Compound; Space group; Case; Method; Result
Pd₅Pt₃; R3̄m; nickel-on-palladium substitution (site 3 of 3), 1 in 20; WC; "DOS near EF (about ±0.4 eV) 1.630 states/eV per atom; spin polarisation of the electronic states near the Fermi level -9.65 %; total spin magnetic moment of the cell 5.544 μ_B; maximum local spin moment 1.014 μ_B"
Ti5C3Si2; C2/m; -; vdW-DF-cx; DOS near EF (about ±0.4 eV) 0.347 states/eV per atom
C₇Nb₂Ta₂V₃; R3̄m; silicon-on-carbon substitution (next to 6 V), 14.3% Si; mBEEF; DOS near EF (about ±0.4 eV) 0.553 states/eV per atom
InNi₄Zr; F4̄3m; cobalt-on-nickel substitution, 1 in 16; SOGGA; DOS near EF (about ±0.4 eV) 0.853 states/eV per atom
Pd₄Si₂Sr; P4₂/mnm; neutral boron interstitial, 28-atom cell; HSE06; DOS near EF (about ±0.4 eV) 0.357 states/eV per atom
NiYZn₁₁; P1̄; neutral vacancy on the zinc sublattice (next to 10 Zn), 26-atom cell; PBEsol; DOS near EF (about ±0.4 eV) 0.406 states/eV per atom
lacunar spinel GaSe₈V₄; F4̄3m; iron-on-vanadium substitution, 6.25% Fe; PBEsol; "DOS near EF (about ±0.4 eV) 0.446 states/eV per atom; spin polarisation of the electronic states near the Fermi level -18.08 %; total spin magnetic moment of the cell 16.99 μ_B; maximum local spin moment 1.140 μ_B"
NiSb₃Zr₅; P6₃/mcm; zinc-on-nickel substitution, 1 in 4; r2SCAN; DOS near EF (about ±0.4 eV) 0.581 states/eV per atom